DFT results

formula & space group & method & remark & result \\
\hline
hexagonal Sm₃MnGaS₇ & P6₃ & r2SCAN and HSE06 & signs depend on the cell's orientation & piezoelectric coefficient d14 -0.5 pC/N; piezoelectric coefficient d15 1.7 pC/N; piezoelectric coefficient d31 9.0 pC/N; piezoelectric coefficient d33 -26.8 pC/N \\
hexagonal Zn₂Sn₃O₈ & P6₃mc & r2SCAN & signs depend on the cell's orientation & piezoelectric coefficient d15 -5.2 pC/N; piezoelectric coefficient d31 -0.3 pC/N; piezoelectric coefficient d33 -0.8 pC/N \\
trigonal ZnS & P3m1 & r2SCAN & signs depend on the cell's orientation & piezoelectric coefficient d15 -2.0 pC/N; piezoelectric coefficient d22 -0.8 pC/N; piezoelectric coefficient d31 -0.8 pC/N; piezoelectric coefficient d33 1.6 pC/N \\
orthorhombic Y₃ReO₇ & C222₁ & r2SCAN and HSE06 & signs depend on the cell's orientation & piezoelectric coefficient d14 -0.4 pC/N; piezoelectric coefficient d25 0.5 pC/N; piezoelectric coefficient d36 0.9 pC/N \\
rhombohedral RbBe₂(BO₃)F₂ & R32 & r2SCAN & signs depend on the cell's orientation & piezoelectric coefficient d11 0.2 pC/N; piezoelectric coefficient d14 -1.3 pC/N \\
CuAu-type CuInS₂ & - & r2SCAN & signs depend on the cell's orientation & piezoelectric coefficient d15 -9.2 pC/N; piezoelectric coefficient d31 -1.8 pC/N \\
Mg2ZnSe2S & Cmc21 & r2SCAN & signs depend on the cell's orientation & piezoelectric coefficient d15 6.5 pC/N; piezoelectric coefficient d24 6.2 pC/N; piezoelectric coefficient d31 3.8 pC/N; piezoelectric coefficient d32 4.0 pC/N; piezoelectric coefficient d33 -8.3 pC/N \\
tetragonal SrCaZn₂F₈ & I4̄ & r2SCAN & signs depend on the cell's orientation & piezoelectric coefficient d14 -3.4 pC/N; piezoelectric coefficient d15 -7.4 pC/N; piezoelectric coefficient d31 0.4 pC/N; piezoelectric coefficient d36 -5.4 pC/N \\
monoclinic Ca₃Cr₂O₈ & C2 & r2SCAN+U and HSE06 & signs depend on the cell's orientation & piezoelectric coefficient d34 13.6 pC/N; piezoelectric coefficient d36 1.0 pC/N \\
triclinic SrVMoO₆ & P1 & r2SCAN+U and HSE06 & signs depend on the cell's orientation & piezoelectric coefficient d21 3.3 pC/N; piezoelectric coefficient d22 -1.0 pC/N; piezoelectric coefficient d23 -3.4 pC/N; piezoelectric coefficient d24 12.5 pC/N; piezoelectric coefficient d25 8.9 pC/N; piezoelectric coefficient d26 -6.9 pC/N \\
C5A3 (Ca₅Al₆O₁₄) & - & r2SCAN & signs depend on the cell's orientation & piezoelectric coefficient d15 -6.7 pC/N; piezoelectric coefficient d24 -0.7 pC/N; piezoelectric coefficient d31 0.6 pC/N; piezoelectric coefficient d32 -0.7 pC/N; piezoelectric coefficient d33 -0.2 pC/N \\
monoclinic Cu₂MgIn₂S₅ & Cm & r2SCAN & signs depend on the cell's orientation & piezoelectric coefficient d31 2.5 pC/N; piezoelectric coefficient d32 -2.5 pC/N; piezoelectric coefficient d33 0.0 pC/N; piezoelectric coefficient d35 1.6 pC/N \\
triclinic ZnGa₂Se₃S & P1 & r2SCAN & signs depend on the cell's orientation & piezoelectric coefficient d11 -0.3 pC/N; piezoelectric coefficient d12 0.1 pC/N; piezoelectric coefficient d13 0.1 pC/N; piezoelectric coefficient d14 -1.5 pC/N; piezoelectric coefficient d15 -1.1 pC/N; piezoelectric coefficient d16 0.1 pC/N \\
Ga3AlP4 & P-43m & r2SCAN & signs depend on the cell's orientation & piezoelectric coefficient d14 -1.5 pC/N \\
orthorhombic YNbIr₂Sb₂ & Pmn2₁ & r2SCAN & signs depend on the cell's orientation & piezoelectric coefficient d15 2.8 pC/N; piezoelectric coefficient d24 1.4 pC/N; piezoelectric coefficient d31 1.2 pC/N; piezoelectric coefficient d32 -0.6 pC/N; piezoelectric coefficient d33 0.7 pC/N \\
cubic Cr₃B₇O₁₃Cl & F4̄3c & r2SCAN+U and HSE06 & signs depend on the cell's orientation & piezoelectric coefficient d14 11.9 pC/N \\
tetragonal Cs₃Ta(O₂)₄ & I4̄2m & r2SCAN & signs depend on the cell's orientation & piezoelectric coefficient d14 -6.5 pC/N; piezoelectric coefficient d36 -23.5 pC/N \\
RbGeIO6 & P312 & r2SCAN & signs depend on the cell's orientation & piezoelectric coefficient d14 -1.5 pC/N; piezoelectric coefficient d22 -0.2 pC/N \\
4H-PbI₂ & P6₃mc & r2SCAN+rVV10 and r2SCAN & signs depend on the cell's orientation & piezoelectric coefficient d15 11.1 pC/N; piezoelectric coefficient d31 0.3 pC/N; piezoelectric coefficient d33 -0.3 pC/N \\
orthorhombic GaVO₄ & Pnc2 & r2SCAN & signs depend on the cell's orientation & piezoelectric coefficient d15 -3.9 pC/N; piezoelectric coefficient d24 194 pC/N; piezoelectric coefficient d31 1.2 pC/N; piezoelectric coefficient d32 -0.6 pC/N; piezoelectric coefficient d33 4.4 pC/N \\
Sn2P2S6 & Pc & r2SCAN & signs depend on the cell's orientation & piezoelectric coefficient d11 -15.6 pC/N; piezoelectric coefficient d12 -17.0 pC/N; piezoelectric coefficient d13 -37.5 pC/N; piezoelectric coefficient d15 85.2 pC/N; piezoelectric coefficient d24 28.8 pC/N; piezoelectric coefficient d26 -39.6 pC/N \\
SrLaMnSnO6 & P1 & r2SCAN+U and HSE06 & signs depend on the cell's orientation & piezoelectric coefficient d11 2.1 pC/N; piezoelectric coefficient d12 0.3 pC/N; piezoelectric coefficient d13 -1.4 pC/N; piezoelectric coefficient d14 1.4 pC/N; piezoelectric coefficient d15 0.0 pC/N; piezoelectric coefficient d16 -0.8 pC/N \\
tetragonal MgZn₂MoN₄ & I4̄2m & r2SCAN & signs depend on the cell's orientation & piezoelectric coefficient d14 -2.8 pC/N; piezoelectric coefficient d36 -6.4 pC/N \\
orthorhombic RuAsP & Pmn2₁ & r2SCAN & signs depend on the cell's orientation & piezoelectric coefficient d15 -1.2 pC/N; piezoelectric coefficient d24 0.0 pC/N; piezoelectric coefficient d31 -0.4 pC/N; piezoelectric coefficient d32 -0.3 pC/N; piezoelectric coefficient d33 0.2 pC/N \\